Computed values

1. bare W(110) surface, C atom (bonded to H and 2 C, and to 2 W of the surface) of intact adsorbed ZrCp(NMe2)3, adsorbed at a surface density of 0.88 × 10¹⁴ per cm²: r²SCAN ΔSCF on r²SCAN+rVV10 geometries (remark: its lab check passed, but had no case like this; partly dissociated, with a bond stretched by over 18%) C 1s core-level binding energy (CLBE, Fermi-level reference, aligned to one measured peak) 284.61 eV
2. α-cristobalite SiO2(101) with OSiMe3 and OH coverages of 2.4 and 2.4 nm⁻², C atom (in a molecule with no bond to the surface; bonded to 3 H and N; one of 6 alike) of intact adsorbed ZrCp(NMe2)3, adsorbed at a surface density of 0.61 × 10¹⁴ per cm²: HSE06 ΔSCF on r²SCAN+rVV10 geometries (remark: its lab check passed, but had no case like this; one of several forms of this termination) C 1s core ionization energy (relative to the vacuum level of the surface with no adsorbate, calibrated using one experimental peak) 289.99 eV
3. Si0.5Ge0.5(100)-(2×1), with one Cl on each dimer atom, C atom (in C8H24HfN4; bonded to 3 H and N; C-N 1.48 Å; one of 2 alike) of reacted Hf(NMe2)4 (turned into C8H24ClHfN4 (with Cl from the slab, on Si)), coverage 0.82 per nm²: r²SCAN ΔSCF on r²SCAN+rVV10 geometries (remark: its lab check passed, but had no case like this; one random arrangement of the alloy; other products may be lower) C 1s core ionization energy (relative to the vacuum level of the surface with no adsorbate, calibrated using one experimental peak) 290.58 eV
4. surface-hydroxylated m-ZrO2(-111) (4.5 OH_br/nm²), C atom (bonded to H, O and 2 C) of intact adsorbed AlMe2(OiPr), adsorbed at a surface density of 0.75 × 10¹⁴ per cm²: r²SCAN ΔSCF on r²SCAN+rVV10 geometries (remark: its lab check passed, but had no case like this; a bond of the surface opens) C 1s core ionization energy (relative to the vacuum level of the surface with no adsorbate, calibrated using one experimental peak) 290.98 eV
5. bare Ir(111) surface, C atom (in CO; bonded to O, and to Ir of the surface) of the adsorbed product of the step Ni(CO)4 → Ni(CO)3* + CO*, adsorbed at a surface density of 0.98 × 10¹⁴ per cm²: RPBE ΔSCF on r²SCAN+rVV10 geometries (remark: its lab check passed, but had no case like this; the product may have lower forms) C 1s core-level binding energy (CLBE, Fermi-level reference, aligned to one measured peak) 285.93 eV
6. amorphous Ta2O5 with 4.7 OH groups/nm², C atom (in C6H18N3Ta; bonded to 3 H and N; one of 6 alike) of the adsorbed product of the step O-H* + O-Ta(NMe2)4* → (O)2Ta(NMe2)3* + HNMe2 (earlier: Ta(NMe2)5 binds at O-H and loses NMe2 as HNMe2), adsorbed at a surface density of 0.79 × 10¹⁴ per cm²: HSE06 ΔSCF on r²SCAN+rVV10 geometries (remark: its lab check passed, but had no case like this; one small patch, and a learned potential made the glass; the surface is metastable, as it has a lower form; the product may have lower forms) C 1s core ionization energy (relative to the vacuum level of the surface with no adsorbate, calibrated using one experimental peak) 290.67 eV
7. clean (10-10) surface of AlN, C atom (bonded to 3 H and C; one of 2 alike) of intact adsorbed Ru(EtCp)2, adsorbed at a surface density of 0.59 × 10¹⁴ per cm²: PBEsol ΔSCF on r²SCAN+rVV10 geometries (remark: its lab check passed, but had no case like this; partly dissociated, with a bond stretched by over 18%) C 1s core ionization energy (relative to the vacuum level of the surface with no adsorbate, calibrated using one experimental peak) 290.32 eV
8. β-Si3N4(0001) with 6.0 NH2 and 6.0 NH per nm², C atom (in a molecule with no bond to the surface; bonded to H and 2 C; one of 5 alike) of intact adsorbed SiPh(OMe)3, coverage 0.67 per nm²: r²SCAN ΔSCF on r²SCAN+rVV10 geometries (remark: its lab check passed, but had no case like this; less sure, as electrons probably drifted into a level that the hole pulls down) C 1s core ionization energy (relative to the vacuum level of the surface with no adsorbate, calibrated using one experimental peak) 289.40 eV